Formula, Space group, System, Method, Result
Ag1 Al1 Se4 Si1, I-4, -, PET-OMat-S (machine-learned potential), min. optical phonon freq. at Γ (imag. as negative) 45.26 1/cm
In4 N2 P1 Sb1, Pm, -, PBEsol, min. optical phonon freq. at Γ (imag. as negative) 41.65 1/cm
Au1 Ca1 Li1 Zr1, F-43m, -, PET-OMAD-S+D3(BJ) (machine-learned potential), min. optical phonon freq. at Γ (imag. as negative) 98.10 1/cm
Ga2 S1 Se1 Te1, Cc, -, HISS, min. optical phonon freq. at Γ (imag. as negative) 49.26 1/cm
Ag3 Ba2 Ga1, Pmm2, -, HSE06, min. optical phonon freq. at Γ (imag. as negative) 59.66 1/cm
B1 K1 Mg1 N2, I-4m2, -, PBEsol, "min. optical phonon freq. at Γ (imag. as negative) -179.5 1/cm; orientationally averaged electronic relative permittivity εr,∞ 3.346; static refractive index n(0) averaged over directions 1.829"
Au2 O2 Sr1, I41/amd, -, LDA+U, min. optical phonon freq. at Γ (imag. as negative) -88.00 1/cm
ordered Mg0.25Hg0.75S0.5Te0.5, Amm2, -, r²SCAN, min. optical phonon freq. at Γ (imag. as negative) 11.99 1/cm
In3 S2, R-3m, -, r²SCAN, min. optical phonon freq. at Γ (imag. as negative) 36.45 1/cm
Au1 Ni1 Pb2, P-3m1, ε_biax = -1.2% in the (10-10) plane, HSE06, min. optical phonon freq. at Γ (imag. as negative) 75.73 1/cm
As1 In1 Li1, P-3m1, -, PBEsol, min. optical phonon freq. at Γ (imag. as negative) 50.34 1/cm
Fe1 O6 Pb2 W1, Fm-3m, at the lattice parameters of Ba2FeWO6, r²SCAN, min. optical phonon freq. at Γ (imag. as negative) -111.2 1/cm
InGa4As5, I-4, -, PBEsol, "min. optical phonon freq. at Γ (imag. as negative) 75.12 1/cm; κl,avg (300 K) 18.45 W/(m K); lattice thermal conductivity κ⊥ (normal to c) at 300 K 18.37 W/(m K); κph ∥ c at 300 K 18.60 W/(m K); isotopically pure lattice thermal conductivity κ_pure at 300 K, averaged over x, y and z 18.57 W/(m K)"
Ga1 La2 Sn1, Amm2, -, SevenNet-l3i5 (machine-learned potential), min. optical phonon freq. at Γ (imag. as negative) 49.78 1/cm
B2 N2 Ni1 Y2 Zn1, P-4m2, -, PBEsol, "min. optical phonon freq. at Γ (imag. as negative) 141.4 1/cm; phonon-limited basal-plane resistivity at 300 K 16.41 μΩ cm; ρc (phonon-limited, 300 K) 31.95 μΩ cm; electron-phonon coupling constant λ 0.430; electronic mean free path ℓ at 300 K 6.590 nm"
hcp Co, -, uniaxial strain ε = +2% along [1-100], LDA, min. optical phonon freq. at Γ (imag. as negative) 165.2 1/cm
Mn1 Pb1 Sr2 Te4, P2/m, at the lattice parameters of Sr2CaPbTe4, PBEsol, min. optical phonon freq. at Γ (imag. as negative) 19.22 1/cm
In6AlAs7, I-4m2, -, r²SCAN, "min. optical phonon freq. at Γ (imag. as negative) 36.95 1/cm; κl,avg (300 K) 16.14 W/(m K); lattice thermal conductivity κ⊥ (normal to c) at 300 K 18.57 W/(m K); isotopically pure lattice thermal conductivity κ_pure at 300 K, averaged over x, y and z 16.16 W/(m K)"
RbMgCl3, Pm-3m, +1% biaxial strain in the (110) plane, PBEsol+D3, min. optical phonon freq. at Γ (imag. as negative) 78.57 1/cm
ordered Cd0.6Zn0.4Se0.4Te0.6, Imm2, ε_biax = -2% in the (010) plane, PET-OMat-S (machine-learned potential), min. optical phonon freq. at Γ (imag. as negative) 29.27 1/cm
ordered NaIn0.5Ga0.5Se2, I-42m, -, LDA, min. optical phonon freq. at Γ (imag. as negative) 47.51 1/cm
Cd4 Se5 Sn1, I4/mmm, -, PET-OMat-S (machine-learned potential), min. optical phonon freq. at Γ (imag. as negative) 30.58 1/cm
ordered YCl1.5I1.5, P-6, -, PBEsol, "min. optical phonon freq. at Γ (imag. as negative) 33.45 1/cm; orientationally averaged electronic relative permittivity εr,∞ 4.936; static refractive index n(0) averaged over directions 2.222; double refraction (ne − no) 0.162"
C2 N3 V2 W3, P-6m2, -, MACE-MPA-0 (machine-learned potential), min. optical phonon freq. at Γ (imag. as negative) 62.79 1/cm